Calculated properties

formula; symmetry; theory; result
Ti2NiAu; P4mm; DFT-PBEsol; "C13 136.3 GPa; C33 220.9 GPa; C44 94.63 GPa; polarization-averaged intraband plasma energy 3.735 eV; intraband plasma energy for polarisation parallel to the basal plane 4.007 eV; unscreened plasma frequency along c 3.121 eV"
RbCsSc2Te4; P-6m2; DFT (LDA); "C13 23.53 GPa; C33 69.36 GPa; C44 24.51 GPa; ν (Hill average) 0.257; longitudinal sound speed in the polycrystalline material 3.526 km s⁻¹; speed of sound (shear waves, polycrystal) 2.016 km s⁻¹"
Pb2H2O2ClBr; #156; DFT-PBEsol; "C13 30.53 GPa; C33 70.19 GPa; C44 11.41 GPa; ν (Hill average) 0.368; longitudinal sound speed in the polycrystalline material 3.082 km s⁻¹; speed of sound (shear waves, polycrystal) 1.408 km s⁻¹"
AgAuAl2O4; P-6m2; PBEsol+D3; "C13 81.16 GPa; C33 519.1 GPa; C44 4.90 GPa; ν (Hill average) 0.377"
yttrium indium aluminum nitride Y4InAl2N7; #160; DFT-PBEsol; "C13 97.84 GPa; C33 360.7 GPa; C44 93.42 GPa; ν (Hill average) 0.294; longitudinal sound speed in the polycrystalline material 7.128 km s⁻¹; speed of sound (shear waves, polycrystal) 3.852 km s⁻¹"
yttrium tin carbide Y2SnC; #166; DFT-PBEsol; "C13 41.71 GPa; C33 162.2 GPa; C44 46.98 GPa; ν (Hill average) 0.244; longitudinal sound speed in the polycrystalline material 5.070 km s⁻¹; speed of sound (shear waves, polycrystal) 2.950 km s⁻¹"
iron lead silicide Fe6PbSi; #123; DFT-PBEsol; "C13 175.6 GPa; C33 189.7 GPa; C44 121.3 GPa; largest local spin magnetic moment μ_spin 2.668 Bohr magnetons; ν (Hill average) 0.349; longitudinal sound speed in the polycrystalline material 5.291 km s⁻¹"
rubidium lithium cadmium oxide RbLiCdO2; #156; DFT-PBEsol; "C13 46.11 GPa; C33 120.5 GPa; C44 32.69 GPa; ν (Hill average) 0.290; longitudinal sound speed in the polycrystalline material 4.462 km s⁻¹; speed of sound (shear waves, polycrystal) 2.427 km s⁻¹"